Computed values

crystal & symmetry & case & functional & D(E) averaged from about 0.2 eV below to about 0.2 eV above E$_{F}$ [states/eV per atom] & strain-induced change in total energy [meV atom⁻¹] & average of the two in-plane principal stresses (tension taken as positive) [GPa] \\
\hline
Y$_{2}$Ni$_{2}$Ga & No. 71 & +0.75% (001) biaxial strain & hybrid DFT (HSE06) & 0.451 & 1.156 & 1.336 \\